Computed values

crystal & symmetry & case & theory & remark & result \\
\hline
Ag2ClI & P3m1 & +1.5% uniaxial strain along [11-20] & PET-OMAD-S (machine-learned potential) & - & E(ε) − E(0) 0.278 meV atom⁻¹; uniaxial stress (tension positive) 0.206 GPa \\
CuNb13O33 & C2/m & +4.5% biaxial strain in the (100) plane & DFT (PBEsol) & - & E(ε) − E(0) 45.89 meV atom⁻¹; average of the two in-plane principal stresses (tension taken as positive) 10.59 GPa \\
LiIn5S4Se4 & P-42m & +2% uniaxial strain along [110], other dimensions held & PET-OMAD-S (machine-learned potential) & - & E(ε) − E(0) 2.200 meV atom⁻¹; uniaxial stress (tension positive) 1.319 GPa \\
BaSbH & P1 & -3% biaxial strain in the (010) plane & SevenNet-0 (machine-learned potential) & - & E(ε) − E(0) 6.129 meV atom⁻¹; average of the two in-plane principal stresses (tension taken as positive) -1.103 GPa \\
Fe5RhPt2 & I4/mmm & +1% biaxial strain in the (001) plane & DFT (PBEsol) & doubtful & E(ε) − E(0) 1.781 meV atom⁻¹ \\
kesterite copper zinc germanium sulfide & I-4 & -3% uniaxial strain along [110] & DFT (LDA) & - & E(ε) − E(0) 5.638 meV atom⁻¹; uniaxial stress (tension positive) -3.311 GPa \\
MoCs2I3Br3 & P-3m1 & +1% biaxial strain in the (0001) plane & PET-OMat-S (machine-learned potential) & - & E(ε) − E(0) 0.591 meV atom⁻¹; average of the two in-plane principal stresses (tension taken as positive) 0.213 GPa \\
Sn2LaKO6 & P4/mmm & +1.2% uniaxial strain along [100] & DFT (PBEsol) & - & E(ε) − E(0) 1.360 meV atom⁻¹; uniaxial stress (tension positive) 2.915 GPa \\